Calculated properties

HISS predicts that CaSn2Pb2S5 (calcium tin lead sulfide) (Imm2) (remark: doubtful: it includes the strain energy of another functional's geometry) has an energy of mixing from CaPb4S5 and CaSn4S5 in the Immm structure of 0.530 meV/atom. GGA-PBEsol gives CaSnPb3S5 (Imm2) (remark: doubtful: the cell and its end members may not have kept one structure) an energy of mixing from CaPb4S5 and CaSn4S5 in the Immm structure of 4.142 meV/atom. PET-MAD-S 1.6 (machine-learned potential) predicts that CaSn3PbS5 (calcium tin lead sulfide) (Imm2) (remark: doubtful: the cell and its end members may not have kept one structure) has an energy of mixing from CaPb4S5 and CaSn4S5 in the Immm structure of 1.947 meV/atom.